At the DFT (r2SCAN) level, tetragonal Fe3 Ta1 (I4̄2d) shows a volume per atom of 13 Å^3/atom.
At the r²SCAN+rVV10 level, Mg2SnMoSe6 (P-1) shows a volume per atom of 23 Å^3/atom.
According to DFT (r2SCAN), La6Gd2O11 (P63/mmc) has a volume per atom of 17 Å^3/atom.
At the DFT (r2SCAN) level, tetragonal Ge1 Rh2 V1 (I4/mmm) shows a volume per atom of 14 Å^3/atom.
According to r²SCAN+rVV10, tetragonal ordered In₀.₅Al₀.₅Bi (I4̄2d) has a volume per atom of 35 Å^3/atom.
According to DFT (r2SCAN), monoclinic Be1 O5 Zn4 (P2₁) has a volume per atom of 11 Å^3/atom.
According to DFT (r2SCAN), tetragonal Fe3 Si1 Sn1 (P4/nmm) has a volume per atom of 14 Å^3/atom.
According to DFT (r2SCAN), tetragonal Al2 S5 Sr1 Zn1 (I4/mcm) has a volume per atom of 20 Å^3/atom.
At the DFT (r2SCAN) level, chalcopyrite ZnGeSb₂ (I4̄2d) shows a volume per atom of 28 Å^3/atom.
At the r²SCAN+U level, orthorhombic Ni1 O6 Sc3 (Ibca) shows a volume per atom of 11 Å^3/atom.
At the r²SCAN+rVV10 level, triclinic As1 B5 N4 (P1) shows a volume per atom of 10 Å^3/atom.
At the DFT (r2SCAN) level, triclinic Cd2 Cs5 K1 N2 O10 (P1̄) shows a volume per atom of 21 Å^3/atom.
According to DFT (r2SCAN), orthorhombic Ba3 F4 P2 (C222) has a volume per atom of 24 Å^3/atom.
At the DFT (r2SCAN) level, trigonal Al3 C2 (P3̄m1) shows a volume per atom of 12 Å^3/atom.
According to r²SCAN0, Na5LaO4 (Pmmn) has a volume per atom of 17 Å^3/atom.
According to DFT (r2SCAN), triclinic C1 S5 Sr1 Zr3 (P1̄) has a volume per atom of 22 Å^3/atom.